formula; space group; theory; mean atomic volume [Å^3/atom]
PtAgF4; C2/m; SevenNet-0 (machine-learned potential); 17